Simulation summary

Q: What does r²SCAN give for LiCaPb (P-6m2)?
A: The density is 5.46 g/cm³, the energy above competing phases is -23 meV/atom, the cohesive energy is 2.76 eV/atom and the states at Fermi level is 0.33 per eV per atom.

Q: What does r2SCAN+rVV10 give for cubic K₂IrTlH₆ (Fm-3m)?
A: The calculated least direct gap is 2.06 eV.